DFT results

crystal; symmetry; functional; result; measured
RhZnSn; #216; r2SCAN; "density of states within about 0.2 eV of the Fermi level 0.480 states/eV per atom; mean Fermi velocity 8.790 10⁵ m/s; Drude plasma energy (mean over directions) 7.510 eV; resistivity times mean free path, ρλ (mean over directions) 8.359 10⁻¹⁶ Ω m²"; -
hexagonal close-packed K; -; r2SCAN; "density of states within about 0.2 eV of the Fermi level 0.720 states/eV per atom; mean Fermi velocity 8.447 10⁵ m/s; shear modulus (Hill average) 1.24 GPa; Young's modulus (Hill average) 3.33 GPa; elastic constant C11 5.56 GPa; elastic constant C12 3.60 GPa"; "K (bcc, Im-3m): Young's modulus = 3.5 GPa (83 K); K (phase not stated): shear modulus = 1.3 GPa (90 K, low reliability)"